DFT results

A sheet of Ti2STe2Se was studied in HSEsol (remark: doubtful: it includes the strain energy of another functional's geometry), where its mixing energy relative to isostructural Ti₂SSe₃ and Ti₂STe₃ sheets equals -10.43 meV atom⁻¹.